{"formula": "Ba₃Ta₆Si₄O₂₆", "sg": "P-62m, no. 189", "xc": "GW (G0W0@r2SCAN)", "computed VBM–CBM gap [eV]": 5.20}
{"formula": "Ba₂CdIrO₆", "sg": "Fm-3m, no. 225", "xc": "r2SCAN shifted to the HSE06 gap", "optical absorption coefficient for vertical transitions at a wavelength of 589 nm [per μm]": 0.00, "ideal solar cell efficiency for a 0.5 μm thick absorber with direct absorption only [%]": 15.4}